DFT results

AlN, complex formed by a nitrogen interstitial and hydrogen at an interstitial site, charge 0, atom: Al with 5 N at 1.87 to 2.10 Å, 1.9 Å from the defect by PBEsol ΔSCF on r2SCAN geometries (remark: such values missed their lab check, which had only other elements) → Al 2p core-level shift relative to the perfect crystal 0.04 eV
amorphous HfO2 surface bearing 6.7 OH groups per nm², reaction [C2H5O]* + HfCl4 → Cl* + [C2H5O]HfCl3 at a full inhibitor layer of ethanol (bound by EtOH + OH* → C2H5O* + H2O; 5.9 per nm²), in-plane cell area 1.19 nm² by optB88-vdW//r2SCAN+rVV10 (remark: not checked against measurements; in the adsorbed product the ligand only bridges to the surface; one patch of a glass that a learned potential made) → ΔE, separated reactants → adsorbed products -1.04 eV
2H-WS2 [P63/mmc], copper substituting for tungsten by r2SCAN+rVV10 with HSE06 band edges (remark: a lower state may be missing; this method missed its lab check on levels) → zero-phonon line energy E_ZPL for capture of a hole by the defect with charge -2 1.19 eV, Franck–Condon relaxation energy on hole trapping by the -2 charge state 0.04 eV, emission bandwidth at 300 K for hole capture by a center of charge -2 0.11 eV
Ru, migration of the Mg_Ru–V_Ru pair, path: the lowest for long-range travel by DFT-PBEsol → barrier height for migration 2.39 eV
wurtzite BeO [P63mc], complex formed by hydrogen at an interstitial site and boron substituting for beryllium, defect charge -2, C1 point symmetry by HSE06 at r2SCAN's lattice → B–H bond length at the defect 1.140 angstrom
additional Mg atom in organosilicate glass (SiCOH) with a 25% fraction of CH2 bridging groups, charge: 0, configurational average over supercells by DFT-r2SCAN (remark: the glass is a bond-switching model) → Bader net charge qB of Mg at the initial site of the migration path 1.67 e, net spin moment at the initial site of the migration path 0 Bohr magnetons, distance from Mg to its nearest atom at the start of migration 1.73 angstrom, strain energy of the amorphous host at the initial state of the hop 5.10 eV
reaction Co(O2CH)(g) + e⁻ → Co⁻(g) + O2CH(g) by ωB97M-V//ωB97X-D3(BJ) (remark: not checked against measurements) → thermodynamic threshold (T = 0 K) 3.19 eV
bare Cu(111), reaction [CH3S]* + Ru(tmm)(CO)3 → [CH3S]Ru(tmm)(CO)2* + CO (Ru(tmm)(CO)3 = tricarbonyl(trimethylenemethane)ruthenium) at a full inhibitor layer of methanethiol (bound by MeSH → CH3S* + ½ H2; 6.1 per nm²), less one molecule per cell,, 1.48 nm² cell by rev-vdW-DF2//r2SCAN+rVV10 (remark: not checked against measurements) → ΔE, separated reactants → adsorbed products 0.15 eV
amorphous SiO2 surface bearing 4.1 OH groups per nm², reaction O-H* + HfCl4 → O-HfCl3* + HCl at a full inhibitor layer of 1,3-diisopropylimidazol-2-ylidene (bound by IiPr + H* → C9H17N2*; 0.7 per nm²), surface cell area 1.45 nm², p = 10 Pa by transition-state theory on ωB97M-V//r2SCAN+rVV10 (remark: not checked against measurements; one patch of a glass that a learned potential made; the slab has a lower form; with estimated vibrations) → log10 of net reaction events per site per second at 150 °C, disregarding competing reactions -1.6, log10 of net reaction events per site per second at 250 °C, disregarding competing reactions 1.2, log10 of net reaction events per site per second at 350 °C, disregarding competing reactions 3.1
the gas-phase reaction FeCpEt(CO)2 → FeCpEt(CO) + CO by r2SCAN-D4//PBE0-D3(BJ) (remark: this method missed its lab check; a ground state's spin is unsure) → BDE at 298 K 159.6 kJ/mol
4H-SiC [P63mc], Ge on C's site, on the 2b site with 4 Si neighbours at a mean 1.88 Å by DFT-r2SCAN (remark: the spin is unsure) → number of singly occupied orbitals in the +1 charge state 1, number of singly occupied orbitals in the 0 charge state 0.0, μ_Ge in the PAW sphere at defect charge state q = +1 0.18 Bohr magnetons
reaction Al(CH3)* → Al* + CH3* on Al-terminated RuAl(100) by harmonic transition-state theory on RPBE//rev-vdW-DF2 → log10 kf(200 °C) in s⁻¹ 10.4, log10 kf(300 °C) in s⁻¹ 10.8, log10 kf(400 °C) in s⁻¹ 11.1, log10 kb (s⁻¹ per site, unit coverages) at 300 °C 7.6
bare Mo(110) slab, bis(acetylacetonato)dioxomolybdenum adsorbed on a full inhibitor layer of aniline (bound by aniline → C6H6N* + ½ H2; 2.6 per nm²), less one molecule per cell,, surface cell area 1.54 nm², p = 10 Pa by transition-state theory on r2SCAN+rVV10 (remark: not checked against measurements; with estimated vibrations) → log10 of the fractional coverage of physisorbed or chemisorbed intact molecules in equilibrium with the gas at 250 °C, not counting reactions 0.0
otherwise H-terminated Si(001)-(2×1) with nonrebonded SB steps, reaction SiH2Cl* + H* → SiH2* + HCl(g) (elimination from an adsorbed fragment; the group's Cl leaves with the other site's H) at two neighbouring atoms of a step's edge (Si-SiH2Cl and Si-H), in-plane supercell area 4.73 nm² by rev-vdW-DF2//r2SCAN+rVV10 (remark: not checked against measurements; the path's product lies well above the lowest) → energy of reaction to the separated products 3.01 eV, ΔE_rxn (adsorbed products, before desorption) 2.60 eV, ΔE_des of the gaseous product 0.41 eV
amorphous In-Ga-Zn oxide (In:Ga:Zn = 2:1:1), O atom (bonded to 1 In, 1 Ga and 1 Zn at 1.82 to 2.11 Å), defect-free, quenched sample 1 by LAK on r2SCAN geometries (remark: such values missed their lab check; a learned potential made the glass) → ¹⁷O QCC (C_Q) 1.99 MHz
cubic AuAl2 [Fm-3m], CaF2-type, under uniaxial tensile stress along [110] by RPBE → σ_true (tension, ε = 1%) 1.06 GPa, σ_true (tension, ε = 2.5%) 2.82 GPa, σ_true (tension, ε = 5%) 5.82 GPa, σ_true (tension, ε = 7.5%) 8.60 GPa, σ_true (tension, ε = 10%) 10.3 GPa, σ_true (tension, ε = 12.5%) 11.3 GPa